Within r²SCAN+rVV10, TaAu2AgSe4(101) surface (space group P-42m, tetragonal) (remark: perhaps lowered by a distortion) is found to have a surface energy of 0.5 J/m².
Within r²SCAN+rVV10, WIn2O4(20-1) surface (space group C2, monoclinic) (remark: perhaps lowered by a distortion) is found to have a surface energy of 0.3 J/m².
Within PBEsol, Zn3Rh2Ca(21-30) surface (space group P6/mmm, hexagonal) is found to have a surface energy of 1.4 J/m².
Within optB86b-vdW, BiPb(111) surface (space group Cmcm, orthorhombic) is found to have a surface energy of 0.5 J/m².
Within PBEsol, the (010) surface of Ti2Al5Ge (space group Cmmm) is found to have a surface energy of 1.7 J/m².
The (11-23) surface of Fe3Ni3In2N2 (space group R-3m) was studied in r2SCAN, where its surface energy equals 1.5 J/m².
Within r²SCAN+rVV10, Ga2MgLuSrS6F(2-1-11) surface (space group P312, trigonal) is found to have a surface energy of 0.7 J/m².
Within r2SCAN, Al20Ga3Zn18As19S20(11-1) surface (space group Cm, monoclinic) is found to have a surface energy of 0.7 J/m².